1. ordered Mg₀.₅Cd₀.₅Ga₂O₄ (F4̄3m, No. 216), under biaxial strain of +2% in the (001) plane: DFT-PBE strain energy per atom 4.196 meV per atom, average in-plane stress (tensile positive) 3.033 GPa
2. Co3Ni4Cu3 (P3m1), +1% biaxial strain in the (0001) plane: MACE-MPA-0 (machine-learned potential) strain energy per atom 2.575 meV per atom, average in-plane stress (tensile positive) 3.583 GPa
3. Cu3Au-type Ir₃Zr, under biaxial strain of +1% in the (001) plane: MACE-MPA-0 (machine-learned potential) strain energy per atom 4.204 meV per atom, average in-plane stress (tensile positive) 4.167 GPa
4. HgIr₄Mn₂Ge (R3̄m, No. 166), under biaxial strain of +1.5% in the (0001) plane: PET-OMat-S (machine-learned potential) strain energy per atom 6.929 meV per atom, average in-plane stress (tensile positive) 4.884 GPa